DFT results

monoclinic ZrGeSi4N8 (Pm, monoclinic) was studied in DFT (PBEsol) (remark: doubtful: the cell and its end members may not have kept one structure), where its energy of mixing from GeSi2N4 and ZrSi2N4 in the P21/m structure equals 38.07 meV/atom.